DFT results

| formula | symmetry | case | theory | surface energy γ [J/m2] |
|---|---|---|---|---|
| GaO (gallium monoxide) | Aea2, No. 41 | (100) surface plane | r2SCAN | 1.1 |
| Cs2ZnSnS4 (10-1) | C2/c, No. 15 | - | r2SCAN+rVV10 | 0.3 |
| Tc8RhGe (010) | Amm2, No. 38 | - | r2SCAN | 2.2 |
| Li2Ga2Nb2O9 (10-10) | P-3c1, No. 165 | - | r2SCAN | 1.0 |
| Pt3Ge2Te | Pnma | (010) surface | r2SCAN+rVV10 | 0.8 |
| SmNiBC (110) | P4/nmm, No. 129 | non-spin-polarized | r2SCAN | 1.5 |
| Li3MgGeP3 (010) | Cc, No. 9 | - | r2SCAN | 0.5 |
| CSe2 (carbon diselenide) | Cmce, No. 64 | (113) surface plane | r2SCAN+rVV10 | 0.1 |
| Fe3Rh (111) | I4/mmm, No. 139 | - | r2SCAN | 2.4 |
| CoGa (10-11) | R-3, No. 148 | - | r2SCAN | 1.7 |
| Hf2BeSi | Amm2 | (100) surface | r2SCAN | 2.5 |
| Cs2WO4 (cesium tungstate) | C2/m, No. 12 | (001) surface plane | r2SCAN | 0.2 |